[rev-vdW-DF2] SOCl2 adsorbed on bare TiN(100), coverage 0.86 per nm², intact (remark: partly dissociated, with a bond stretched by over 18%; at best metastable, as a reacted form is lower in r2SCAN+rVV10): shortest bond length between an O atom of the adsorbate and an Ti atom of the surface = 1.97 Å
[r2SCAN+rVV10] Si(OEt)4 adsorbed on hydroxylated anatase TiO2(001), with 4.7 terminal OH per nm², 0.78 intact molecules per nm² (remark: the real surface's reconstruction is left out): shortest bond length between an O atom of the adsorbate and an Ti atom of the surface = 2.04 Å, shortest bond length between an Si atom of the adsorbate and an O atom of the surface = 1.69 Å, shortest H···O hydrogen-bond distance (surface O-H donor) = 2.14 Å, largest Si-O bond length change upon adsorption = 0.197 Å, largest C-O bond length change upon adsorption = 0.013 Å
[rev-vdW-DF2] MoOCl4 on unpassivated C54-TiSi2(001), 0.64 intact molecules per nm² (remark: partly dissociated, with a bond stretched by over 18%; the thin slab distorts; the surface is metastable, as it has a lower form; at best metastable, as a reacted form is lower in r2SCAN+rVV10): shortest bond length between an O atom of the adsorbate and an Ti atom of the surface = 1.82 Å